DFT results

| Compound | Case | Functional | Remark | Local s spin magnetization inside the PAW sphere [electrons] | p-projected spin density integrated over the atomic PAW sphere [electrons] | d spin density integrated over the atom's PAW sphere [electrons] |
|---|---|---|---|---|---|---|
| non-crystalline InGaZnO4 | Ga atom (neighbours O at 1.82, 1.83, 1.85 and 1.91 Å; nearest metal In at 2.92 Å; 2.92 Å from the defect) at interstitial H (charge 0; as H on metal; nearest metals Zn at 1.7 Å, Zn at 2.7 Å, Zn at 2.8 Å, Ga at 2.9 Å and Zn at 3.0 Å) | LAK on r2SCAN geometries | a learned potential made the glass; this form is never the stable one in HSE06 | -0.001 | -0.002 | 0.000 |